formula, space group, case, functional, remark, result
gas-phase dissociation Ir(MeCp)2 → Ir(MeCp) + MeCp, -, -, r²SCAN-D4//ωB97X-D3(BJ), not checked against measurements, bond dissociation energy (BDE) at 0 K 4.44 eV
the reaction CH2C(C)CH2* + O* → CH2C(C)CH* + OH* on Ru(10-11), -, -, rev-vdW-DF2, this method missed its lab check, E_act vs. separately adsorbed reactants 1.59 eV
reaction Rh(acac)(CO)2* → Rh(CH3C(O)CHC(CH2)O)(CO)2* + H* on Rh(111), -, acac: acetylacetonate, harmonic transition-state theory on optB88-vdW//rev-vdW-DF2, the same calculation in rev-vdW-DF2 missed its lab check on barriers, "log10 of the forward rate constant in s⁻¹ at 200 °C 9.6; log10 of the forward rate constant in s⁻¹ at 300 °C 10.2; log10 of the forward rate constant in s⁻¹ at 400 °C 10.6; log10 kb (s⁻¹ per site, unit coverages) at 300 °C 6.4; log10 of the reactive sticking coefficient at 300 °C 0.0"
3C-silicon carbide, F-43m, "complex of P incorporated on the Si sublattice and B incorporated on the Si sublattice, most stable configuration of each charge state", DFT-r2SCAN, not checked against measurements, "V_rel (q = 0) -8.9 Å³; biaxial strain coefficient of the defect formation energy ((001) plane, tensile positive), lowest value over all orientations, charge state 0 168 meV/%; upper bound over defect orientations of the formation energy change per unit tensile biaxial strain in the (001) plane, defect charge 0 173 meV/%; rate of change of the formation energy with uniaxial-stress tensile strain along [110], q = 0, lowest value over orientations 87 meV/%; dE_f/dε for uniaxial stress ∥ [110] (ε > 0 in tension, q = 0, max. over orientations) 92 meV/%"
amorphous InGaZnO4 (cooled at 3 K/ps), -, "Ga atom (bonded to 4 O; 3.06 Å from the defect) at an O vacancy holding one H (charge -1; as H on metal; the missing O was bonded to 2 Ga and 2 Zn; nearest metals Zn at 1.3 Å, Zn at 1.6 Å, Ga at 2.3 Å, In at 2.8 Å and Ga at 3.2 Å)", HSE06 on r²SCAN geometries, "such values missed their lab check; a learned potential made the glass; it may ionize in a larger cell; metals trap two of the electrons, and in HSE06 such forms are almost never as stable as charge +1; the sign means little, as η is near 1", quadrupole interaction constant C_Q of the ⁷¹Ga nucleus -6.7 MHz
V_O near an interface of HfO2/SiO2/Si(001), -, "0.1 Å into the amorphous HfO2 from interface 2, the first interface of SiO2 with HfO2, at a site bonded to 2 Hf + 1 Si, Fermi level at the VBM of Si, against O2 molecules", HISS, one site in one model; a nearby site is lower; a lower state of another sort isn't counted; not converged with the cell's size; not checked against measurements, formation energy (q = 0) 6.01 eV
amorphous Al2O3 with 7.2×10¹⁴ OH/cm², -, "benzoic acid adsorbed, 1.11 nm² supercell", transition-state theory on rev-vdW-DF2//r²SCAN+rVV10, not checked against measurements; includes a surface proton's move; one patch of a glass that a learned potential made; the slab has a lower form, Arrhenius Ea for molecular desorption at 250 °C 1.42 eV; log10 of the molecular desorption rate constant in s⁻¹ at 150 °C 2.0; log10 of the molecular desorption rate constant in s⁻¹ at 250 °C 5.3; log10 of the molecular desorption rate constant in s⁻¹ at 350 °C 7.5; log10 of the molecular desorption rate constant in s⁻¹ at 450 °C 9.0
clean TiN(100) surface, -, "reaction [CHO2]* + Ru(tmm)(CO)3 → [CHO2]Ru(tmm)(CO)2* + CO (Ru(tmm)(CO)3 = tricarbonyl(trimethylenemethane)ruthenium) at a full inhibitor layer of HCOOH (bound by HCOOH → CHO2* + ½ H2; 5.6 per nm²), less one molecule per cell,, 1.78 nm² supercell", r²SCAN+rVV10, not checked against measurements, "transition-state energy relative to the separated reactants 0.93 eV; activation energy from the adsorbed state 1.96 eV; reaction energy from the separated reactants to the adsorbed products 0.57 eV; reaction energy to the fully separated products, referenced to the separated reactants 1.13 eV"
gas-phase dissociation AlH2(nBu)⁺ → AlH2 + nBu⁺ (rearranged), -, -, ωB97M-V//ωB97X-D3(BJ), not checked against measurements, E_diss at 0 K 1.79 eV
CH3 on N's site in free-standing monolayer h-BN, -, -, DFT-HSE06, the carrier is lower when delocalised; one charge is never the lowest in HSE06 (negative U); the conduction band edge is a weakly bound state; such values missed their lab check, E_CBM - E(+2/+1) 6.33 eV; E_CBM - E(-1/-2) 0.50 eV
surface reaction CH2CHC(O)CHCHCCH* + O* ⟶ CHCHC(O)CHCHCCH* + OH* on the Mo(110) slab, -, -, optB88-vdW//rev-vdW-DF2, the same calculation in rev-vdW-DF2 missed its lab check, E_act vs. separately adsorbed reactants 1.53 eV
two-atom system of uncharged Kr and Ba in free space, -, "lowest-lying state found, unrestricted orbitals", scalar-relativistic r²SCAN, -, number of excess majority-spin electrons at a distance of 0.35 Å 2; number of excess majority-spin electrons at a distance of 0.4 Å 2; number of excess majority-spin electrons at a distance of 0.45 Å 0.00; number of excess majority-spin electrons at a distance of 0.5 Å 2; number of excess majority-spin electrons at a distance of 0.6 Å 6; number of excess majority-spin electrons at a distance of 0.7 Å 0.00
"lanthanum and gadolinium co-doped monoclinic HfO2 (P21/c) on 6.25% and 6.25% of cation sites respectively, with 3.12% of O sites vacant for charge compensation", -, "stress-free, Hf28La2Gd2O62 SQS supercell, one configuration", r²SCAN+rVV10, not checked against measurements, mean high-frequency relative permittivity 4.54
diamond cubic silicon, -, "complex of a substitutional Ga impurity and a substitutional Bi impurity, charge 0, atom: Bi with 3 Si at 2.61 Å and 1 Ga at 2.67 Å, part of the defect", HSE06 ΔSCF on r²SCAN geometries, "such values missed their lab check, which had only other elements; one k-point can split like atoms by about 0.3 eV; the frozen core may make Bi's shifts too large", Bi 4f XPS chemical shift vs. Bi on the Si site (q = +1) -0.62 eV
the aqueous cleavage of the Si-O bond of Si(NH2)3-OSiH3 (a cluster model of silicon oxynitride) by water, -, "3 further explicit waters, in pure water, associative path", ωB97M-V/SMD//B3LYP-D4, this method missed its lab check, "ΔG(TS4) vs. separated reactants (Si-O formation, 25 °C) 50.6 kJ mol⁻¹; Gibbs free energy change from the separated reactants to the fourth intermediate (an adduct) at 25 °C -14.4 kJ mol⁻¹; Gibbs free energy of the fifth transition state (Si–O bond cleavage) relative to the separated reactants at 25 °C 31.4 kJ mol⁻¹; G(product complex) − G(separated reactants) at 25 °C -16.3 kJ mol⁻¹"
"cobalt at a Σ5 coincidence-site-lattice symmetric tilt boundary in fcc Cu, (210) plane and [001] tilt axis", -, "substituted for Cu, areal solute concentration 7.0 atoms/nm²", DFT (LDA), the solute's site lies off the boundary plane, cobalt solute magnetic moment 1.34 μ_B
SiO2 on strained Si0.75Ge0.25(001) lattice-matched in plane to Si, -, O atom (bonded to 2 Si at 1.57 to 1.74 Å with an angle of 152°; 3.2 Å from the defect's centre; 2.2 Å into the amorphous SiO2 from the interface) at interstitial H (charge -1; 4.3 Å into the amorphous SiO2 from the interface) in a stack, PBEsol ΔSCF on HSE06 geometries, atoms' shifts narrowly missed their lab check; one small model of the interface; the alloy is an ordered stand-in, "change in the same atom's O 1s binding energy on introducing the defect -2.06 eV; O 1s core-level shift in the initial-state approximation, with respect to the same atom in the absence of the defect -1.84 eV; final-state (screening) contribution to the O 1s binding energy shift relative to the same atom in the defect-free structure -0.22 eV"
oxidation of the Si-Sn bond in the SiGeSn cluster model SiF3-SnH3 by aqueous peracetic acid, -, "reactants plus 3 explicit H2O, etchant conc. 1 M, multistep oxidative route", r²SCAN-D4/SMD//B3LYP-D4, this method missed its lab check, "ΔG‡(25 °C, largest rise from reactants or any earlier minimum) 26.9 kJ mol⁻¹; log10 k (Eyring, per bond, k in s⁻¹, 25 °C, 1 M etchant) 8.1"
amorphous InZnO_x (In/Zn = 1/1), -, "O atom (bonded to 2 In and 2 Zn; 2.65 Å from the defect) at interstitial H (charge -1; as a hydroxyl; nearest metals In at 2.6 Å, Zn at 2.6 Å, In at 2.6 Å, Zn at 2.7 Å and In at 2.9 Å)", DFT-r2SCAN, "not checked against measurements; a learned potential made the glass; it may ionize in a larger cell; metals trap two of the electrons, and in HSE06 such forms are almost never as stable as charge +1; without the cell's charged background, about 0.2 eV higher per unit of positive charge; with the core hole its sign may differ", "ΔEB(O 1s, initial state) with respect to the pristine-film O average 0.30 eV; O 1s binding energy shift in the initial-state approximation, relative to the same atom without the defect -0.04 eV"
gas-phase reaction Ta(NtBu)Cl3 → Ta(NtBu)Cl2 + Cl, -, -, a collision-limit estimate on ωB97M(2)//PBE0-D3(BJ), not checked against measurements, common logarithm of an upper bound on the high-pressure-limit rate constant in s⁻¹ at 200 °C -34.4; common logarithm of an upper bound on the high-pressure-limit rate constant in s⁻¹ at 300 °C -25.2; common logarithm of an upper bound on the high-pressure-limit rate constant in s⁻¹ at 400 °C -18.8
α-silicon nitride, -, "La incorporated on the Si sublattice, 6c Wyckoff site, 4 N neighbors at an average of 1.74 Å, chemical potentials referenced to the elemental phases (Δμi = 0)", rev-vdW-DF2 with HSE06 band edges, not converged with the cell's size; not checked against measurements, energy of defect formation with the Fermi level at the gap centre 2.59 eV; defect charge state q (EF at midgap) -1 e
Nb3In, Pm-3n, r2SCAN structure, PBEsol + Boltzmann transport with a constant relaxation time, the same calculation in r2SCAN missed its lab check on Hall coefficients for a constant mean free path; the lattice has imaginary phonons at 295 K in one or more functionals; the mean Hall coefficient's sign depends on the scattering that is assumed, ordinary Hall coefficient for ωcτ ≪ 1 at 295 K (RH < 0 for electrons) 0.706 ×10⁻¹⁰ m³/C
amorphous In2O3 with one O atom replaced by F, -, "EF = EC, relative to ½F2 and ½O2, O site with In neighbors at 2.10, 2.18, 2.21 and 2.22 Å in the pristine host", DFT-r2SCAN, a learned potential made the glass; not checked against measurements; one site in one model; in a larger cell the conduction band may take its electrons; includes a lasting rearrangement of the glass, "defect formation energy, q = -1 0.62 eV"
pseudomorphic Pd/TaC(100) with a clean substrate surface, -, -, r²SCAN+rVV10, this method missed its lab check on wetting; this method wrongly makes the bulk metal magnetic, "ΔE per atom for adding monolayer 1 from unstrained bulk metal (< 0 for wetting) 0.28 eV; differential formation energy per atom of monolayer 2 (reference: unstrained bulk metal) 0.09 eV; differential formation energy per atom of monolayer 3 (reference: unstrained bulk metal) 0.07 eV; Δγ for the first monolayer, bulk-metal reference 0.45 J m-2"
wurtzite ZnO, P63mc, "Cu on Zn's site, charge 0, spin 1/2, about Cs symmetry, nucleus: Zn with 4 O at 1.96 to 1.99 Å, 3.17 Å from the atom with the most spin, mean of 2 alike", DFT-HSE06, its structure isn't quite that of the measured centre, CQ(⁶⁷Zn) -3.74 MHz; asymmetry parameter η 0.57; ∫(ρ↑ − ρ↓) dV over the atom's Voronoi cell 0.001 electrons; d-projected spin magnetization within the atom's PAW sphere 0.001 electrons
[HfF3(OH)(H2O)2](aq), -, "six-coordinate octahedral, total spin 0", ωB97M-V/SMD//B3LYP-D4 with no outer waters, -, IAO partial charge of Hf 1.84 e; mean IAO partial charge on the F ligands -0.59 e; average IAO charge per water ligand 0.19 e; IAO charge on the hydroxide ligand -0.47 e; IAO partial charge of the most positively charged hydrogen atom 0.445 e
amorphous In-Ga oxide (In:Ga = 1:1), -, "O atom (of a hydroxyl; neighbours In at 2.13 Å (which has 6 O), In at 2.13 Å (5 O); H at 0.982 Å; 0.98 Å from the defect) at interstitial H (charge +1; as a hydroxyl; nearest metals Ga at 2.4 Å, In at 2.7 Å, In at 2.8 Å, Ga at 3.1 Å and Ga at 3.3 Å)", r²SCAN with half a core hole, such values missed their lab check; a learned potential made the glass, shift in the O K-edge absorption threshold with respect to the same atom without the defect 1.76 eV; defect-induced shift of the same atom's O K-edge absorption centroid 1.28 eV
NH3* dissociation to NH2* and H* on the Ir(111) surface with 1.9 preadsorbed EtCp ligands per nm², -, surface cell area 1.61 nm², harmonic transition-state theory on optB88-vdW//rev-vdW-DF2, the same calculation in rev-vdW-DF2 missed its lab check on clean surfaces' barriers, "log10 of the forward rate constant in s⁻¹ at 200 °C 1.1; log10 of the forward rate constant in s⁻¹ at 300 °C 3.1; log10 of the forward rate constant in s⁻¹ at 400 °C 4.5; log10 kb (s⁻¹ per site, unit coverages) at 300 °C 6.8"
low quartz (silica), -, "interstitial C atom, charge +1, spin 1/2, about C1 symmetry, nucleus: C with 1 O at 1.17 Å and 2 Si at 1.97 to 2.00 Å, part of the defect, 1.17 Å from the atom with the most spin", DFT-HSE06, "a lower, rearranged state exists", smallest-magnitude principal component of the carbon-13 HFC tensor -10.1 MHz; ¹³C hyperfine tensor eigenvalue with the second-largest absolute value -84.7 MHz; largest-magnitude principal component of the carbon-13 HFC tensor -97.4 MHz; core-polarization correction to the ¹³C Fermi-contact hyperfine coupling -23.9 MHz
one Zn interstitial in phosphorus-doped silica glass with one P per eight Si, -, "in charge state 0, mean value across supercells", PBEsol on r²SCAN geometries, not checked against measurements; the glass is a bond-switching model; an electronic state is unsure, migration barrier over 10 Å from the lowest-energy site 1.80 eV
gaseous GeH2I, -, name: iodogermyl radical, ωB97M-V//ωB97X-D3(BJ), -, "weight of Ge-centered 4p orbitals in the vertical-ionization hole orbital 54 %; weight of I-centered 5p orbitals in the vertical-ionization hole orbital 23 %; weight of Ge-centered 4s orbitals in the vertical-ionization hole orbital 11 %; weight of H-centered 1s orbitals in the vertical-ionization hole orbital 9 %; r_rms (ionized orbital, vertical ionization) 1.9 angstrom"
wurtzite AlN with Mg on 12.5% of the cation sites and Si on 12.5% of the cation sites, -, "stress-free, one quasi-random Al36Mg6Si6N48 cell, lowest unconstrained path found for polarization reversal in 48 formula units", r²SCAN+rVV10, -, transition-state volume per cation 21.28 Å³; c/a at the transition state 1.621; calculated energy band gap (at the transition state) 3.42 eV